rev-vdW-DF2 predicts that the Langmuir–Hinshelwood step cyclo[CH(O)CH2CH2CHCHCH](a) + O(a) → cyclo[CH(O)CH2CHCHCHCH](a) + OH(a) over Mo(110) (remark: not checked against measurements) has a ΔE_rxn (species adsorbed separately) of 0.55 eV.

ωB97M-V/C-PCM//B3LYP-D4 predicts that hydrolytic Si–N scission by the acid H3O⁺(aq) in a Si(NH2)F2-N(SiH3)2 cluster representing silicon nitride (3 further explicit waters, etchant at 1 mol/L, associative path) (remark: this method missed its lab check) has a ΔG(TS4) vs. separated reactants (Si–N cleavage, 25 °C) of 7.2 kJ mol⁻¹ and a G_rel of the product complex (25 °C, reference: infinitely separated reactants) of -53.9 kJ mol⁻¹.

PW6B95-D3(BJ)//ωB97X-D3(BJ) predicts that the pre-reaction complex of the gas-phase ligand exchange TaF5 + SiH2Cl2 → TaHF4 + SiHCl2F (singlet) (remark: not checked against measurements) has an enthalpy relative to the separated reactants at 298 K of -30.5 kJ mol⁻¹.

RPBE on r²SCAN geometries gives substitutional Pb solute on the Ru site at a coherent (111) twin boundary in Ru in Fm-3m (remark: not checked against measurements; the reference site may not be converged) a segregation energy at the site closest to the fault plane (negative = bound) of 0.553 eV and a ΔE_seg (most favorable site near the fault, negative = segregation favored) of -0.039 eV.

ωB97M-V//r²SCAN+rVV10 gives the reaction Zr(PMe3)2* + 4 F* → ZrF4(PMe3)2(g) at the added Zr atom (originally bonded to 6 F) on β-ZrF4(100) with one added ZrF4 unit (1.54 nm² cell) (remark: not checked against measurements; a state may be metastable) an E_des(etch product) of 3.00 eV.

rev-vdW-DF2 gives substitutional Ag at the Ru site 2.2 Å below the Ru/Si-terminated (110) surface of CsCl-type RuSi (remark: this method missed its lab check on pure metals) a substitutional energy of Ag at the Ru site (μ_Ag and μ_Ru from the pure solids) of 2.36 eV.

HSE06 on r²SCAN geometries gives an O atom (bonded to 3 In and 1 Zn; 2.79 Å from the defect) at an O vacancy holding one H (charge +1; as H on metal; the missing O was bonded to 1 In and 3 Zn; nearest metals Zn at 1.9 Å, Zn at 2.0 Å, Zn at 2.2 Å, In at 2.4 Å and Zn at 3.0 Å) in amorphous InZnO_x (In/Zn = 1/1) (remark: such values missed their lab check; a learned potential made the glass; the sign means little, as η is near 1) a ¹⁷O quadrupole coupling constant (C_Q) of 2.46 MHz.

RPBE//r²SCAN+rVV10 predicts that the reaction GeH2(g) → GeH2* (addition to dangling bonds; the Ge atom bridges the two sites) at the two atoms of the upper terrace's last dimer (bare Si and bare Si) on bare Si(001)-(2×1) surface with rebonded SB steps (4.73 nm² cell) (remark: not checked against measurements; other bonds change too; the product isn't quite the equation's; the steps were kept buckled, though a level form with spins is lower in some methods) has an overall reaction energy, from the separated reactants to the product of -2.24 eV.

r²SCAN+rVV10 gives pseudomorphic zinc on copper (110) (remark: this method missed its lab check on wetting) an energy cost per film atom of growing monolayer 1 from strain-free bulk metal (negative when wetting is favoured) of -0.53 eV, a ΔE_f (ML 2) per atom vs. unstrained bulk metal of -0.01 eV, a ΔE_f (ML 3) per atom vs. unstrained bulk metal of -0.04 eV, a surface energy change Δγ at 1 ML, with the film metal referenced to its bulk of -0.95 J/m², an adsorption energy per atom of the first monolayer, free-atom reference (positive = exothermic) of 2.22 eV and an energy per atom to bury the first monolayer beneath the top substrate layer of 0.24 eV.

DFT (PBEsol) predicts that polar orthorhombic (Pca21) Hf0.5Zr0.5O2 with Ti on 6.25% of the cation sites ((111) film at -1% biaxial strain, one quasi-random Hf15Zr15Ti2O64 cell, single domain, axis 1 the long one and 3 along the polarization as counted from fluorite) (remark: not checked against measurements) has an elastic tensor component C11 of 386 GPa, an elastic tensor component C22 of 388 GPa, an elastic tensor component C33 of 373 GPa, an elastic tensor component C23 of 128 GPa, an elastic tensor component C13 of 117 GPa and an elastic tensor component C12 of 154 GPa.

rev-vdW-DF2 gives the band of the umbrella of CH3 bonded to Si (one mode per cell) at the reacting site after the step N-H* + SiMe2(NMe2)2 → N-SiMe(NMe2)2* + CH4 on β-Si3N4(0001) with 6.0 NH2 and 6.0 NH per nm² (1.5 nm² cell) (remark: not checked against measurements; the product may have lower forms) an IR intensity per cell with the field normal to the surface of 5.2 km/mol.

HSE06 on r²SCAN geometries gives a Ga atom (bonded to 5 O; to 4 O without the defect; 2.52 Å from the defect) at interstitial H (charge -1; as a hydroxyl; nearest metals Ga at 2.5 Å, Ga at 2.7 Å, In at 2.7 Å, Ga at 3.3 Å and Zn at 3.3 Å) in low-density a-InGaZnO4 (ρ = 5.24 g/cm³) (remark: such values missed their lab check; a learned potential made the glass; metals trap two of the electrons, and in HSE06 such forms are almost never as stable as charge +1; includes a lasting rearrangement of the glass) a nuclear quadrupole coupling constant C_Q of ⁷¹Ga of -3.5 MHz.

PBEsol on r²SCAN+rVV10 geometries gives a free-standing (101) film of 6 cation layers cut from tetragonal (P42/nmc) HfO2 (indexed on a 3.6 × 3.6 × 5.2 Å cell, bare, doped with 1 Al for Hf and 1 interstitial H per 45 Å² cell, dopants in the outermost cation layer) (remark: not checked against measurements; includes the doped film's leaving its phase) a solution energy (corundum and H2O consumed, monoclinic HfO2 formed) of -0.975 eV per Al and a vacuum-level step change ΔΔE_vac (doped minus undoped, dopant side minus opposite side) of -2.56 eV.

ωB97M-V/SMD//B3LYP-D4 gives SiH(SiH3)2-SiH3 + H2O (aqueous Si–Si cleavage assisted by H2NCH2CH2NH2, Si cluster model) (3 further explicit waters, etchant at 1 mol/L, associative path) (remark: this method missed its lab check) an electronic energy change from the isolated reactants to the product complex of -83.4 kJ mol⁻¹.

r²SCAN on HSE06 geometries predicts that an interstitial Cu atom (Cu_i) in quartz (SiO2) in P3_221 (charge +2, spin 1/2, about C1 symmetry, nucleus: O with 2 Si at 1.65 to 1.67 Å and 1 Cu at 2.26 Å, 2.26 Å from the atom with the most spin) (remark: the sign means little, as η is near 1) has an eQV_zz/h at the ¹⁷O nucleus of -4.31 MHz.

harmonic transition-state theory on rev-vdW-DF2 predicts that the decomposition of adsorbed SiH2N(C(CH3)(NCH(CH3)2))(CH(CH3)2) to adsorbed SiHN(C(CH3)(NCH(CH3)2))(CH(CH3)2) and adsorbed H on Co(0001) (remark: this method missed its lab check on barriers; the barrier may be far too high, as the path may not begin at the reactant's lowest pose) has a log10(k_f/s⁻¹) at 200 °C of 5.9, a log10(k_f/s⁻¹) at 300 °C of 7.1, a log10(k_f/s⁻¹) at 400 °C of 7.9 and a 300 °C reverse rate constant per site at unit coverages, log10(k/s⁻¹) of 5.4.

PBEsol on r²SCAN geometries gives Al on N's site (2.6 Å into the amorphous HfO2 from the electrode's outer plane; nearest its centre are Al at 0.0 Å, O at 1.8 Å and O at 1.9 Å) in a stack of non-crystalline HfO2 confined between the (001) faces of two TiN electrodes (remark: atoms' shifts narrowly missed their lab check; one small model of the interface; the stack has a lower, rebuilt form; includes a wider rearrangement of the stack; atoms move off their sites) a change in Hf 4f binding energy on introducing the defect (initial-state model, single-atom value, 3rd highest among 3 kinds of site 3.0 Å from the defect centre) of 0.32 eV, a defect-induced initial-state Hf 4f binding-energy shift for one atom 3.0 Å from the defect center (2nd highest value among 3 site types at that distance) of 0.41 eV, a defect-induced initial-state Hf 4f binding-energy shift for one atom 3.0 Å from the defect center (highest value among 3 site types at that distance) of 0.66 eV, a defect-induced Hf 4f BE shift in the initial-state approximation (one atom, 3.1 Å from the defect center) of -0.15 eV, a defect-induced Ti 2p BE shift in the initial-state approximation (one atom, 3.4 Å from the defect center) of -0.26 eV and a defect-induced O 1s BE shift in the initial-state approximation (one atom, 3.4 Å from the defect center) of 0.21 eV.

r²SCAN on r²SCAN+rVV10 geometries predicts that a substrate-free HfO2 film 6 cation layers thick, cut parallel to the (101) plane of the tetragonal P42/nmc crystal (indexed on a 3.6 × 3.6 × 5.2 Å cell, bare, doped with 2 Sm for Hf and 1 O vacancy per 45 Å² cell, dopants in the middle layers) (remark: not checked against measurements; the doped film is only metastable) has a solution energy (taking up bixbyite Sm2O3 and giving off monoclinic HfO2) of -0.155 eV per Sm and an absolute value of the change in the vacuum potential jump on dopant incorporation of 0.46 eV.

DFT-LDA gives a superlattice of alternating rutile TiO2 and SiO2 layers in the (001) orientation (1 and 3 cation planes in turn, stress-free, space group Cmmm) (remark: not checked against measurements) a calculated E_gap of 1.69 eV.

PBEsol ΔSCF on r²SCAN+rVV10 geometries predicts that a C atom (bonded to 3 H and N; one of 6 alike) of gaseous tris(dimethylamino)(methyl)silane (SiMe(NMe2)3) (isolated molecule) has a C 1s BE (vs. E_vac, one-point calibration to experiment) of 291.03 eV and a ΔBE(C 1s) vs. gas-phase CH4 (reference C bonded to 4 H) of 0.19 eV.

scalar-relativistic MP2 predicts that a pair of neutral Ti and Pb atoms in vacuum (lowest electronic state found, head-on collision, by centre-of-mass energy) (remark: not checked against measurements; lacks spin-orbit coupling, which matters here; less sure, as one determinant describes the pair poorly) has a distance of closest approach at 10 eV of 1.712 Å.

HSE06 hybrid DFT predicts that Mn incorporated on the Ga sublattice (Mn_Ga) in monoclinic Ga2O3 (charge 0, spin 2, on the Ga site with 6 O at a mean 2.00 Å, about C1 symmetry, nucleus: Mn with 6 O at 1.92 to 2.21 Å, part of the defect and with the most spin) has a Voronoi atomic spin population ρ of 3.775 electrons, an integrated s spin density inside the atomic PAW sphere of 0.022 electrons, a p-projected spin magnetization within the atom's PAW sphere of 0.027 electrons and an integrated d spin density inside the atomic PAW sphere of 3.712 electrons.

r2SCAN meta-GGA gives an interstitial O2 molecule in amorphous In-Ga-Zn oxide (In:Ga:Zn = 2:1:3) (mean over sites beside voids) (remark: a learned potential made the glass; not checked against measurements, and a related check on crystals missed) an effective two-electron correlation energy (U_eff) of 0.03 eV.

ωB97M-V//ωB97X-D3(BJ) gives gaseous MoMeCl2⁻ (anion of: dichloro(methyl)molybdenum) a multiplicity of the electronic ground state of 5.